[a collision-limit estimate on CCSD(T)//PBE0-D3(BJ) with Lindemann falloff] gas-phase reaction Al(MeCp) → Al + MeCp (remark: not checked against measurements): log10(k_max / s⁻¹) at 300 °C in 100 Pa N2, with k_max an upper bound on the rate constant = -17.0
[r2SCAN ΔSCF on r2SCAN+rVV10 geometries] clean (0001) surface of cobalt, surface Co atom (bonded to 9 Co, and to C and W of the adsorbate; level with the adsorbate-free surface's top heavy atom; one of 2 alike) beside reacted W(CO)6 (split into C5O5W (on Co) and CO (on Co)), coverage = 1.19/nm2 (remark: its lab check passed, but had no case like this; other products may be lower; about the mean of a spin-split line): Co 2p3/2 chemical shift referenced to the substrate's own Co 2p3/2 line = -0.05 eV, Co 2p3/2 CLS in the initial-state approximation, relative to the substrate peak = -0.09 eV, final-state relaxation term in BE(Co 2p3/2) − BE(substrate Co 2p3/2) = 0.04 eV
[harmonic transition-state theory on optB88-vdW//rev-vdW-DF2] *Ti(NH2)F + *H → *Ti(NH2) + *HF on the mixed N/Ti-terminated TiN(100) surface (remark: the same calculation in rev-vdW-DF2 missed its lab check on barriers; freeing the products takes more than this barrier; a much lower path may exist; a reactant or product has no intact minimum): log10(k_f/s⁻¹) at 200 °C, per site at unit coverages = -16.1, log10(k_f/s⁻¹) at 300 °C, per site at unit coverages = -11.0, log10(k_f/s⁻¹) at 400 °C, per site at unit coverages = -7.4
[rev-vdW-DF2] SiCl3OH* ⟶ SiCl3* + OH* dissociation on the mixed Ru/Si-terminated (110) facet of RuSi (CsCl type) (remark: this method missed its lab check; DFT didn't follow the whole path): reaction barrier measured from the adsorbed reactant = 0.74 eV, energy of the activated complex relative to the reactant in the gas phase = 0.17 eV
[r2SCAN] tetragonal Mo2B (I4/mcm), r2SCAN structure (remark: the lattice has imaginary phonons at 295 K in one or more functionals): average Fermi velocity = 5.30 ×10⁵ m/s
[rev-vdW-DF2//r2SCAN+rVV10] atomic Cl on the (10-10) surface of GaN whose topmost Ga and N atoms each carry one NH2 and one H, respectively, adsorbate loading of 1.01 per nm² (remark: not checked against measurements): adsorption energy E_ads (negative = exothermic) = -1.62 eV, adsorption energy E_ads, with ½ E(Cl2) as the adsorbate reference = -0.20 eV
[HSE06] 2H-WSe2 (P63/mmc), Ir on W's site: FWHM at room temperature of the luminescence from electron capture by a centre of charge +1 = 0.17 eV
[ωB97M-V//PBE0-D3(BJ)] the gas-phase reaction RhCp(CO)(thf) → RhCp(thf) + CO, thf: tetrahydrofuran (remark: not checked against measurements; unsure, as CCSD(T) disagrees): ΔH_diss(298 K) of the bond = 187.0 kJ mol⁻¹, ΔG_rxn at 298 K and 1 bar = 137 kJ mol⁻¹, ΔG_rxn at 500 K and 1 bar = 102 kJ mol⁻¹, ΔG_rxn at 700 K and 1 bar = 68 kJ mol⁻¹
[rev-vdW-DF2] B in place of one Si atom 3.0 Å below the Si-terminated NiSi2(111) surface (remark: this method missed its lab check on pure metals): ΔE for host + BH3(g) → host with B in place of one Si + 3/2 H2(g) + Si(s) = 0.45 eV, segregation energy relative to the equivalent site 4.6 Å below the surface (negative if this site is favored) = 0.02 eV
[rev-vdW-DF2] SiBr2CH3/W(110) adsorption system (remark: some starts fell apart, so it may be short-lived): net Bader charge of the adsorbate = -0.42 e, work function change upon adsorption at one adsorbate per 1.14 nm² = -0.51 eV, maximum harmonic vibrational wavenumber of the adsorbate = 3037 cm⁻¹
[RPBE//rev-vdW-DF2] reaction RuO(cymene)* → RuO* + cymene* on Ru(10-15), cymene: p-cymene (remark: this method puts whole depositions too far uphill; a bond is so stretched that an adsorbate may be little more than its pieces): energy of reaction with all species adsorbed separately = -0.44 eV
[PBEsol on rescaled r2SCAN geometries] CuAl2 (I4/mcm), self-supporting film (orientation (100), thickness 1.1 nm), 11-atomic-layer slab with two Al-terminated surfaces, each cleaved 1.09 Å above the underlying Al layer: Fermi-level DOS per atom = 0.350 states/(eV atom)
[harmonic transition-state theory on RPBE//rev-vdW-DF2] SiBrCH3(ads) → SiCH3(ads) + Br(ads) on Si-terminated Mo3Si(110): base-10 logarithm of the forward reaction rate constant in s⁻¹ at 200 °C = 10.8, base-10 logarithm of the forward reaction rate constant in s⁻¹ at 300 °C = 11.2, base-10 logarithm of the forward reaction rate constant in s⁻¹ at 400 °C = 11.5, log10 of the reverse reaction rate per site in s⁻¹ at unit coverages and 300 °C = 9.5
[PBEsol] LaCuSb2 (P4/nmm), relaxed using the r2SCAN functional (remark: without dispersion, so weakly bound layers or chains may lie too far apart): (ρ₀λ)_a, constant mean free path = 15.1 ×10⁻¹⁶ Ω m², ρ₀λ product along c (constant mean free path approximation) = 107 ×10⁻¹⁶ Ω m², ρ·λ (constant-MFP model, with ρ taken as 3/Tr σ) = 21.2 ×10⁻¹⁶ Ω m²
[PBEsol ΔSCF on r2SCAN+rVV10 geometries] β-Si3N4(0001) termination carrying 6.0 NH2 + 6.0 NH per nm², surface N atom (bonded to H and Si, and to Si of the adsorbate; donating an H bond to N; level with the adsorbate-free surface's top heavy atom) beside the adsorbed product of the step N-Si(SiCl3)Cl2* + NH3 → N-Si(SiCl3)Cl(NH2)* + HCl (earlier: Si2Cl6 binds at N-H and loses Cl as HCl; SiCl3 = trichlorosilyl), coverage = 0.67/nm2 (remark: its lab check passed, but had no case like this; the product may have lower forms): binding energy E_b of the nitrogen 1s level with respect to the vacuum level of the surface without adsorbates (calibrated to one measured line) = 401.62 eV, N 1s chemical shift referenced to the substrate's own N 1s line = 1.07 eV
[PBEsol ΔSCF on r2SCAN+rVV10 geometries] clean (110) surface of molybdenum, surface Mo atom (bonded to 10 Mo, and to Si of the adsorbate; level with the adsorbate-free surface's top heavy atom; one of 2 alike) beside reacted SiH2 (split into SiH (on Mo) and H (on Mo)), coverage = 0.89/nm2 (remark: its lab check passed, but had no case like this; other products may be lower): BE(Mo 3d5/2) relative to the Fermi edge with single-line experimental calibration = 227.57 eV, Mo 3d5/2 chemical shift referenced to the substrate's own Mo 3d5/2 line = -0.32 eV
[CCSD(T)//PBE0-D3(BJ)] gas-phase reaction BH2N(C(CH3)(NCH3))(CH3) → CH3NC(CH3)NCH2 + BH3 (remark: not checked against measurements): Δ_rH(298 K) = 254.6 kJ mol⁻¹
[optB88-vdW//rev-vdW-DF2] the reaction Sc(CH3CH(CH2)CH3)Cl2* → ScCl2* + CH3CH(CH2)CH3* on Al/Sc-terminated Al3Sc(111) (remark: this method puts whole depositions too far uphill): energy of reaction with all species adsorbed separately = 0.19 eV
[r2SCAN + T-matrix and Boltzmann transport] InP, Ta_In, charge state 0, 2 unpaired spins, defect concentration 1e20 cm⁻³, at 300 K in the relaxation time approximation (remark: this method missed its lab check; leaves out scattering by the defect's spin or reorientation): frequency at which the cumulative κ_L reaches 50% of its total = 1.4 THz, phonon mean free path Λ corresponding to a normalized cumulative thermal conductivity of 50% = 410 nm
[ωB97M-V/SMD//B3LYP-D4] third transition state in the aqueous cleavage of the Si-N bond of Si(NH2)2(OH)-NHSiH3 (a cluster model of silicon nitride) by NH2OH (by its O), 3 further explicit waters, etchant at 1 mol/L, associative path; at this point: 2 H transfers: Si-N Wiberg bond order (bond to the leaving group) = 0.51, partial charge on the central Si from IAO population analysis = 1.76 e, leaving-nitrogen IAO charge = -1.02 e
[one-shot HSE06 on r2SCAN+rVV10 orbitals and geometries] a free-standing (100) film of 2 cation layers cut from polar orthorhombic (Pca21) HfO2, polar axis c, with 2 H2O taken up on each face per 25 Å² cell (remark: the same calculation in r2SCAN+rVV10 missed its lab check): surface energy per unit area (mean of both faces, relative to the crystal and free H2O at 0 K) = 0.03 J m⁻²
[PBEsol] anatase-phase TiO2 with 2 Er substituted for Ti and 1 O atom removed in a cell of 12 formula units, most stable configuration found, fully relaxed cell, P1 symmetry, ideal anatase axes with a ≤ b (remark: not checked against measurements; includes local shifts around the defects): polar displacement parallel to a averaged over titanium sites = 0.013 angstrom, avg. Ti polar shift ∥ b = 0.012 angstrom, average polar shift of Ti in the c direction = 0.006 angstrom
[HSE06 (relaxed in HSE06)] incorporated water (one molecule, as H2O or two hydroxyls) in amorphous In-Ga-Zn-O with [In]:[Ga]:[Zn] = 1:2:1, at a site beside a void where it rests at charge 0 as two hydroxyls, with O bonded to Ga at 1.88 Å, Ga at 1.90 Å, and O bonded to Ga at 1.98 Å, Ga at 2.00 Å (remark: a learned potential made the glass; not checked against measurements, and a related check on crystals missed; one site in one model): energy difference ΔE (two hydroxyls minus intact molecule) = -0.56 eV
[LAK with a full core hole on r2SCAN geometries] In-Ga-Zn oxide (amorphous, 1:3:2 metal atomic ratio), O atom (neighbours Ga at 1.82 Å (which has 4 O), Zn at 1.87 Å (4 O), Ga at 1.88 Å (3 O); 3.06 Å from the defect) at an O vacancy (charge 0; the missing O was bonded to 3 Ga; nearest metals Ga at 1.4 Å, Ga at 1.7 Å, Ga at 1.9 Å, Zn at 3.5 Å and Zn at 3.5 Å), broadening width 1 eV, energies corrected to reproduce the experimental peak in ZnO (remark: not checked against measurements; a learned potential made the glass): O K-edge absorption cross section at the 1st of 2 peaks = 1.06 Mb, O K-edge XAS peak cross-section (peak 2 of 2) = 1.06 Mb
[PBE0-D3(BJ)//ωB97X-D3(BJ)] gas-phase EI fragmentation GeCl2(CO) + e⁻ → [GeCl(CO)]⁺ + Cl + 2e⁻ (remark: not checked against measurements): thermochemical threshold at 0 K = 11.05 eV
[transition-state theory with Eckart tunneling on r2SCAN-D4//ωB97X-D3(BJ)] the gas-phase ligand exchange NbI5 + AlH(CH3)2 → NbHI4 + Al(CH3)2I (remark: not checked against measurements; in ωB97M-V at 300 °C it's limited by collisions, so only an upper bound; overstated, as the saddle lies below the reactants): log10 k_HPL at 100 °C (k in cm³/molecule/s) = -9.5, log10 k_HPL at 200 °C (k in cm³/molecule/s) = -9.5, log10 k_HPL at 300 °C (k in cm³/molecule/s) = -9.4, log10 k_HPL at 400 °C (k in cm³/molecule/s) = -9.4
[HSE06 + Boltzmann transport with a constant mean free path] Li3Au (Fm-3m), r2SCAN structure (remark: the same calculation in r2SCAN missed its lab check; the lattice has imaginary phonons at 295 K in one or more functionals; the mean Hall coefficient's sign depends on the scattering that is assumed): low-field ordinary Hall constant at 295 K (positive if hole-like) = -0.752 ×10⁻¹⁰ m³/C
[HSE06] O dangling bond (backed by one Si) with added H near the interface of SiO2 on Si(111), distance from interface 1 into the amorphous SiO2: 4.2 Å (remark: one site in one model; the defect moves or rebonds away from this site; a lower structure may be missing; this method missed its lab check): binding energy relative to an isolated H atom with the Fermi level at the Si valence band maximum (positive = bound) = 2.51 eV, BE relative to gas-phase atomic H (E_F = (E_C + E_V)/2 of Si, positive = favorable binding) = 3.07 eV, E_bind (isolated H atom reference, E_F = E_CBM(Si), > 0 if bound) = 3.64 eV
[B2GP-PLYP-D3(BJ)//ωB97X-D3(BJ)] ion-pair production in the gas phase (e + PtBr(CO)2 → Pt(CO)2⁺ + Br⁻ + e) (remark: not checked against measurements): thermochemical threshold at 0 K = 7.45 eV
[BEEF-vdW on rev-vdW-DF2 geometries] bare (111)-oriented Cu2O surface, ordered monolayer of the carboxylic acid C3H6O2 (R-COOH → RCOO* + H*, R = ethyl, H* on a surface anion) (remark: this kind of calculation missed its lab check; a non-stoichiometric surface may be more stable; at one density or more, not every molecule is bonded to the surface; at one density or more, protons moved, so the layer isn't quite the equation's product; at one density or more, includes a rearrangement of the surface): surface density that minimises the energy per molecule, of the two values 3.23 and 4.84 = 3.23 molecules/nm²
[r2SCAN+rVV10] non-crystalline TiO2 with 4.1 surface OH groups per square nanometer, reaction [C4H11O3P]* + Ru(tmm)(CO)3 → [C4H11O3P]Ru(tmm)(CO)2* + CO (Ru(tmm)(CO)3 = tricarbonyl(trimethylenemethane)ruthenium) at a full inhibitor layer of butylphosphonic acid (bound by BuPO3H2 + OH* → PC4H10O3* + H2O; 3.4 per nm²), surface cell area 1.46 nm² (remark: not checked against measurements; an unconfirmed saddle; one patch of a glass that a learned potential made): ΔE‡ relative to the separated reactants = 1.05 eV, activation energy E_a referenced to the adsorbed state = 1.78 eV
[rev-vdW-DF2] amorphous SiO2 surface carrying 4.1 × 10¹⁴ OH/cm², band of the O-H stretch of hydrogen-bonded OH bonded to Si (the lower in wavenumber of 2 such; one mode per cell) at the reacting site after the step O-H* + SiH3(NiPr2) → O-SiH3* + HNiPr2, 1.5 nm² surface cell (remark: not checked against measurements; one small patch, and a learned potential made the glass; the product may have lower forms): integrated IR absorption intensity per cell, polarised along the surface normal = 0.0 km/mol